Calculated properties

| formula | symmetry | case | theory | remark | result |
|---|---|---|---|---|---|
| Si₂TeS | P2₁/m | - | r2SCAN meta-GGA | - | formation enthalpy 0.2 eV per atom |
| V₃AsN | Cmcm | - | r2SCAN meta-GGA | - | bulk modulus K 159 GPa |
| MgZrB₂O₆ | R3̄ | - | r2SCAN meta-GGA | - | calculated band-gap energy 4.8 eV |
| Sr4Cu2O7 | P21/c | - | Boltzmann equation in r2SCAN+U | - | coherence fraction κ_C/κ_L at 300 K (r2SCAN+U, BTE) 10.40 %; κ_L,max/κ_L,min at 300 K from the r²SCAN+U phonon BTE 1.34; minimum over directions of the lattice thermal conductivity κ_l at 300 K from Boltzmann transport using r2SCAN with a Hubbard U correction 3.31 W m-1 K-1; mean fractional linewidth ⟨Γ/ω⟩ at T = 300 K from the r2SCAN+U phonon Boltzmann equation 2.88 %; average lattice thermal conductivity at 300 K (r2SCAN+U) 3.77 W m-1 K-1 |
| AlPd₂Tm₆ | Immm | - | r2SCAN meta-GGA | 4f moments left out | magnetic moment 0.0 μB/atom |
| ThRu3Si2 | P6/mmm | - | r2SCAN, with independent particles | - | 365 nm k value of the film 2.61; thin-film refractive index (n) at λ = 365 nm 2.59 |
| Li₂GeTe₃ | Cmc2₁ | (100) facet | r2SCAN+rVV10 | - | ionization potential (IP) 5.4 eV |
| Sn₂Pd₉Ta | P4/mmm | - | the bands' velocities (r2SCAN, with PBEsol's spin-orbit correction) | - | ħω_p (r²SCAN) 2.10 eV |
| BiSn₂Ga | R3m | (112̄0) facet | r2SCAN meta-GGA | - | work function φ 4.3 eV |
| InTl₃Na₆ | P2₁/m | - | r2SCAN meta-GGA | - | bulk modulus K 17 GPa |
| antiperovskite Sc3InC | Pm-3m | - | r2SCAN, quasi-harmonic to first order | - | average linear CTE at 300 K (r2SCAN) 8.05 10⁻⁶/K; linear thermal expansivity α averaged from 300 K to 1000 K using the r2SCAN meta-GGA 9.0 10⁻⁶/K; Grüneisen γ (300 K, r²SCAN) 1.29; constant-volume thermal pressure coefficient at 300 K from the r2SCAN functional 2.47 MPa/K |
| B1 MgSe | - | - | Boltzmann equation in r2SCAN | - | proportion of κ_L due to wave-like phonon tunnelling at 300 K (Boltzmann equation, r2SCAN) 1.01 %; r2SCAN Boltzmann-transport lattice thermal conductivity anisotropy (highest/lowest direction) at 300 K 1.00; minimum principal component of κ_ph(300 K) from the BTE at the r²SCAN level 10.75 W m-1 K-1; mean relative phonon linewidth at 300 K (BTE, r2SCAN) 3.21 %; average κ_L at 300 K (BTE, r2SCAN) 10.75 W m-1 K-1 |